DFT results

At the HISS level, an H atom in an interstitial position near the boundary between monoclinic HfO2(001) and amorphous SiO2 (in monoclinic HfO2, 2.3 Å from interface 2, bonded to 1 O in the +1 charge state and to 2 Hf in the -1 charge state) (remark: one site in one model; shallow levels aren't counted; its depth differs with its charge) shows a stable charge with the Fermi level at the VBM of monoclinic HfO2 of 1 e and a stable charge with the Fermi level at the CBM of monoclinic HfO2 of -1 e.